Calculations on trigonal Ca$_{3}$Mg$_{6}$SbP$_{2}$As$_{3}$ (space group P31m) with PBEsol yield an energy relative to the composition-weighted average of CaMg$_{2}$PAs and CaMg$_{2}$SbAs in their P3m1 forms of 4.778 meV/atom and a harmonic average of the effective mass of holes over crystal directions of 0.259 m_e.
Calculations on the (001) surface of CaZnAs (space group C2/m) (12.7 Å film) with SG4 yield a CBM depth below vacuum of 2.55 eV.
With PBEsol, we obtain for an Ag-on-Cu substitution (AgCu) (site 3 of 3) in orthorhombic Ca$_{2}$Cu$_{4}$AlGe$_{3}$ (space group C222) (1 in 12) a substitution energy of 0.31 eV.
With r2SCAN, we obtain for a neutral Sr vacancy (VSr) (site 2 of 4) in orthorhombic Sr$_{6}$IrRh (space group Amm2) (24-atom cell, from the pure elements) a formation enthalpy of 2.02 eV.
Calculations on hexagonal LaPtAs (space group P-6m2) with PET-OMat-S (machine-learned potential) yield a single-crystal elastic constant C44 of 34.85 GPa, a VRH Poisson's ratio of 0.323, a longitudinal wave speed c$_{L}$ in a polycrystal of 3.906 km/s, an isotropic aggregate V$_{S}$ of 1.999 km/s and a θ$_{D}$^el of 235.5 K.
With r2SCAN, we obtain for orthorhombic scandium sesquiselenide (space group Fddd) a V/N of 24.3 Å³/atom.
With HSE06, we obtain for N substituting for O (next to 2 Cd, 2 Mg and 2 Zn) in MgCdZn2O4 (space group Cmmm) (1 in 16) a computed HOMO-LUMO gap of 1.240 eV, a total spin magnetic moment of the cell of 1 μB and a largest atomic spin magnetic moment of 0.636 μB.
With PBEsol, we obtain for the (001) surface of monoclinic Co$_{2}$Ni$_{8}$Zn (space group C2/m) (10.6 Å film) a magnetic moment of 0.74 μ_B/atom.
Calculations on the (100) surface of Fe4CoPdNi2 (space group I4mm) (5.4 Å film) with r2SCAN yield a density of states N(E) averaged over approximately E$_{F}$ ± 0.2 eV of 0.765 states/eV per atom, a spin polarisation near the Fermi level of -54.60 % and a largest atomic spin magnetic moment of 3.325 μB.
With HSE06, we obtain for Au2CuSn3 (space group Cmcm) a formation energy per atom of -0.08 eV/atom.
With HSE06, we obtain for a (10-11)-oriented slab of Pt$_{2}$PdIn$_{4}$ (about 7 Å thick (on the ordered crystal's own axes), with Al for the outermost In) (remark: doubtful) a density of states N(E) averaged over approximately E$_{F}$ ± 0.2 eV of 0.297 states/eV per atom.
With LDA, we obtain for the (11-20) surface of rhombohedral HfTa$_{2}$NbC$_{4}$ (space group R3m) (4.8 Å film) a density of states N(E) averaged over approximately E$_{F}$ ± 0.2 eV of 0.632 states/eV per atom.
Calculations on a neutral O vacancy (VO) (next to 4 Nb) in trigonal Nb$_{6}$Mn$_{3}$O$_{11}$ (space group P-3m1) (40-atom cell) with r2SCAN (remark: not the ground state) yield a mean outward relaxation of the nearest neighbours around the defect of 0.006 Å and a max. displacement of host atoms of 0.039 Å.
With PBEsol, we obtain for the (0001) surface of rhombohedral RhPt$_{2}$Al$_{4}$ (space group R-3m) (13.7 Å film) (remark: doubtful) a work function φ of 4.22 eV.
With GAM, we obtain for the (100) surface of CsTl4I5 (space group Immm) (9.9 Å film) an E$_{vac}$ − E$_{VBM}$ of 5.01 eV.
Calculations on a neutral N vacancy (VN) (site 1 of 3) in orthorhombic GaAlBN$_{3}$ (space group Cmc2$_{1}$) (24-atom cell) with r2SCAN (remark: doubtful) yield a computed largest gap near E$_{F}$ of 1.551 eV.
Calculations on a neutral Pd vacancy (VPd) in orthorhombic ZrRhPdAu (space group Pmmm) (32-atom cell) with r2SCAN yield a mean outward relaxation of the nearest neighbours around the defect of -0.038 Å and a max. displacement of host atoms of 0.062 Å.
Calculations on tetragonal NbSe$_{4}$ (space group P4/mcc) with PBEsol yield a formation energy per atom of -0.59 eV/atom.
Calculations on the (100) surface of tetragonal HgZn$_{2}$SSe$_{2}$ (space group I-4m2) (4.0 Å film) with N12-SX yield an E$_{vac}$ − E$_{VBM}$ of 5.64 eV.
With mBEEF, we obtain for the (100) surface of tetragonal FrK$_{2}$NbO$_{4}$ (space group I-42m) (16.2 Å film) (remark: doubtful: it includes the strain energy of another functional's geometry) a specific surface energy of 0.38 J m⁻².
Calculations on hexagonal MoVSe$_{4}$ (space group P-6m2) with rVV10 yield a lattice parameter along the a axis of 3.367 Å and a cell length c of 12.96 Å.
Calculations on a Bi-on-Hg substitution (BiHg) (site 2 of 3) in monoclinic ordered Hg$_{0.6}$Zn$_{0.4}$Se (space group Cm) (1 in 9) with r2SCAN (remark: doubtful) yield a substitution energy of 1.01 eV.
With PBEsol, we obtain for a neutral Zr vacancy (VZr) (next to 5 Ge, 5 Ti and 5 Zr) in orthorhombic ordered Zr$_{2.5}$Ti$_{2.5}$Ge$_{3}$ (space group Amm2) (32-atom cell) a density of states N(E) averaged over approximately E$_{F}$ ± 0.4 eV of 0.670 states/eV per atom.
With PBEsol, we obtain for the (110) surface of tetragonal MnPd$_{4}$ (space group I4/m) (4.3 Å film) (remark: not the ground state) a specific surface energy of 2.09 J m⁻².